Compound; Space group; System; Theory; Remark; Enthalpy relative to the rutile phase [meV per atom]
tantalum(IV) oxide; I41/amd; at 6 GPa; PW91; doubtful: it includes the strain energy of another functional's geometry; 13.24